First-principles data

ordered VW0.5Mo0.5S4 [#25], +3% biaxial strain in the (010) plane / optB88-vdW / total energy per atom referenced to zero strain: 24.02 meV atom⁻¹ / mean in-plane stress (negative in compression): 6.839 GPa
PbCdSSe [R3m], +3% biaxial strain in the (11-20) plane, other dimensions held / PBEsol / computed energy gap: 0.55 eV
YFO [#167] / MACE-MPA-0 (machine-learned potential) / frequency of the lowest Γ-point optical mode (negative values denote imaginary frequencies): -111.3 cm-1
BP [P-6m2] / rSCAN / density of states within about 0.2 eV of the Fermi energy: 0.280 states/eV per atom / mean Fermi velocity ⟨vF⟩: 16.07 10⁵ m/s
ordered W0.75Mo0.25S1.75Se0.25 [#156], -1% uniaxial strain along [1-100] / PBE / hole eff. mass (directional harmonic avg.): 0.862 mₑ
MgCu3S4 [#99], at 8 GPa / SevenNet-l3i5 (machine-learned potential) / atomic volume: 15.9 Å³ per atom
MgCu2 [#227] / EAM (force field) / frequency of the lowest Γ-point optical mode (negative values denote imaginary frequencies): 81.48 cm-1
zinc tin trioxide [#62] / SevenNet-l3i5 (machine-learned potential) / atomic volume: 11.5 Å³ per atom